GaBAl10N12 [P1] by DFT (PBE) -> average distance d_avg from B to the 4 nearest atoms 1.669 angstrom
orthorhombic Sb2O5 [Cmcm], point defect F_O (site 3 of 3), 1 in 30 by PBE+D3(BJ) -> a 4.002 angstrom, lattice constant b 10.32 angstrom, lattice parameter c 9.779 angstrom, ⟨d⟩ from the doped site to its 3 NNs 2.318 angstrom, relative change in volume per atom 2.244 %
monoclinic LaLuY2O6 [Cm] by r2SCAN meta-GGA -> a 13.35 angstrom, lattice constant b 3.649 angstrom, lattice parameter c 6.546 angstrom, mass density 6.934 g/cm³, mean NN distance 2.258 angstrom, conventional-cell β 118.1 °
hexagonal Al2GaB3N3As3 [P-62m] by PBEsol+D3(BJ) -> formation energy from the elements -0.03 eV/atom
cubic AlSb [F-43m], neutral point defect O_i, 54-atom cell, Sb-rich by PBE+D3(BJ) -> defect formation energy -1.66 eV
monoclinic ordered Mg0.5Zn0.5I2 [P2/m], sheet, 1 layer by DFT-LDA -> ionization energy 6.42 eV
hexagonal Li3Sb [P6_3/mmc], (11-20) surface plane, 4.6 Å film by HSE06@PBE -> ionization energy 3.74 eV; vs measured: Li3Sb (α, Na3As type, P63/mmc): ionisation energy 3.9 eV (photoemissive threshold)
orthorhombic GeSe2 [Fdd2] by DFT-LDA -> calculated Eg 1.29 eV; vs measured: GeSe2 (amorphous): optical gap 2.24 eV (298 K, approximate)
orthorhombic ordered TiNCl0.5Br0.5 [Pmm2] by PBE+D3(BJ) -> calculated minimum vertical band gap 0.585 eV
monoclinic Sc6InN7 [C2/m], neutral point defect In_Sc (site 3 of 3), 28-atom cell by HSE06 hybrid DFT -> calculated largest spacing between adjacent energy levels near the Fermi level 1.767 eV, calculated energy of the lowest unoccupied state relative to the highest occupied state 1.767 eV
cubic ZrPtGe [F-43m], (110) surface plane, 10.8 Å film by r2SCAN meta-GGA -> E_vac − E_CBM 3.82 eV
orthorhombic CoB [Pnma], (010) surface plane, 9.1 Å film by DFT-LDA (remark: doubtful) -> DOS near EF (about ±0.2 eV) 0.280 states/eV per atom